DFT results

BiZnO3 in R3 by AMSET without the carriers' screening of phonons (r²SCAN's bands fitted to HSE06's, with spin-orbit coupling) => mobility of holes at 600 K by AMSET 1 cm²/(V s), peak power factor with holes at 600 K by AMSET 3.3 μW/(cm K²), Seebeck coefficient with 10¹⁹ holes per cm³ at 600 K by AMSET 532 μV/K, peak figure of merit with holes at 600 K for an assumed lattice 0.19, mobility of holes at 600 K by AMSET along the second-best axis 1 cm²/(V s), rate at which polar phonons scatter holes in the pure crystal at 600 K 495.8 per ps
zinc-blende CdS in F-43m by AMSET without the carriers' screening of phonons (r²SCAN's bands fitted to HSE06's, with spin-orbit coupling) => mobility of holes at 600 K by AMSET 7 cm²/(V s), peak power factor with holes at 600 K by AMSET 15.3 μW/(cm K²), Seebeck coefficient with 10¹⁹ holes per cm³ at 600 K by AMSET 486 μV/K, peak figure of merit with holes at 600 K for an assumed lattice 0.55, mobility of holes at 600 K by AMSET along the second-best axis 7 cm²/(V s), rate at which polar phonons scatter holes in the pure crystal at 600 K 251.3 per ps
Hg(OH)F in P2_12_12_1 by AMSET without the carriers' screening of phonons (r²SCAN's bands fitted to HSE06's, with spin-orbit coupling) => mobility of holes at 600 K by AMSET 1 cm²/(V s), peak power factor with holes at 600 K by AMSET 2.0 μW/(cm K²), Seebeck coefficient with 10¹⁹ holes per cm³ at 600 K by AMSET 531 μV/K, peak figure of merit with holes at 600 K for an assumed lattice 0.11, mobility of holes at 600 K by AMSET along the second-best axis 0.0 cm²/(V s), rate at which polar phonons scatter holes in the pure crystal at 600 K 995.7 per ps
chalcopyrite CuAlSe2, temperature: 600, bands: hse06, carriers: holes, doping: 19 by AMSET without the carriers' screening of phonons (r²SCAN's bands fitted to HSE06's, without spin-orbit coupling) => mobility of holes at 600 K by AMSET 16 cm²/(V s), mobility of holes at 600 K by AMSET along the second-best axis 15 cm²/(V s), share of polar phonons in the pure crystal's scattering of holes at 600 K 98 %, rate at which polar phonons scatter holes in the pure crystal at 600 K 101.9 per ps, mobility with 10¹⁹ holes per cm³ at 600 K by AMSET 11 cm²/(V s), conductivity with 10¹⁹ holes per cm³ at 600 K by AMSET 18 S/cm
HgCd3S4 in Pmn21 by AMSET without the carriers' screening of phonons (r²SCAN's bands fitted to HSE06's, with spin-orbit coupling) => mobility of holes at 600 K by AMSET 5 cm²/(V s), peak power factor with holes at 600 K by AMSET 9.4 μW/(cm K²), Seebeck coefficient with 10¹⁹ holes per cm³ at 600 K by AMSET 479 μV/K, peak figure of merit with holes at 600 K for an assumed lattice 0.41, mobility of holes at 600 K by AMSET along the second-best axis 5 cm²/(V s), rate at which polar phonons scatter holes in the pure crystal at 600 K 296.1 per ps
SrZnOSe in P63mc, temperature: 600, carriers: holes, doping: 19 by AMSET, without screening, in r²SCAN with spin-orbit coupling => mobility of holes at 600 K by AMSET 5 cm²/(V s), Seebeck coefficient with 10¹⁹ holes per cm³ at 600 K by AMSET 370 μV/K, peak power factor with holes at 600 K by AMSET 3.1 μW/(cm K²)
Bi4Te3Se3 in R3m, temperature: 600, bands: hse06, carriers: holes, doping: 19 by AMSET without the carriers' screening of phonons (r²SCAN's bands fitted to HSE06's, with spin-orbit coupling) => mobility of holes at 600 K by AMSET 18 cm²/(V s), mobility of holes at 600 K by AMSET along the second-best axis 23 cm²/(V s), share of polar phonons in the pure crystal's scattering of holes at 600 K 88 %, rate at which polar phonons scatter holes in the pure crystal at 600 K 143.6 per ps, mobility with 10¹⁹ holes per cm³ at 600 K by AMSET 17 cm²/(V s), conductivity with 10¹⁹ holes per cm³ at 600 K by AMSET 50 S/cm
Cu2Ga2Te3S in C2 by AMSET without the carriers' screening of phonons (r²SCAN's bands fitted to HSE06's, with spin-orbit coupling) => mobility of holes at 600 K by AMSET 57 cm²/(V s), peak power factor with holes at 600 K by AMSET 24.6 μW/(cm K²), Seebeck coefficient with 10¹⁹ holes per cm³ at 600 K by AMSET 378 μV/K, peak figure of merit with holes at 600 K for an assumed lattice 0.81, mobility of holes at 600 K by AMSET along the second-best axis 53 cm²/(V s), rate at which polar phonons scatter holes in the pure crystal at 600 K 46.7 per ps